Crystal & Symmetry & Method & Result \\
\hline
ordered Hf0.25Zr0.5Ti0.25 & P-6m2 & DFT (PBE) & density 7.80 g/cm^3; energy above the lowest-energy combination of other phases 44 meV atom⁻¹; cohesive energy E_c 5.98 eV/atom; Fermi-level density of states 0.92 per eV per atom \\
rhombohedral CsGeCl3 & - & r2SCAN meta-GGA & largest squared coupling factor of the longitudinal thickness mode 6.6 %; maximum longitudinal piezoelectric coefficient d_33 14.6 pC/N; piezoelectric coefficient e_33 along the direction of its maximum 0.34 C/m²; largest thin-film transverse piezoelectric coefficient e31,f 0.08 C/m²; largest g_33 over all crystal orientations 155.2 mV m/N; largest ratio of the squared effective piezoelectric coefficient e31,f to the absolute permittivity 0.1 GPa \\
Ac5Ge3 & P63/mcm & r2SCAN meta-GGA & density 8.06 g/cm^3; energy above the lowest-energy combination of other phases 64 meV atom⁻¹; cohesive energy E_c 4.36 eV/atom; Fermi-level density of states 0.69 per eV per atom \\
Cs2SiP2 & Ibam & HSE06 hybrid DFT & calculated direct band gap 2.42 eV \\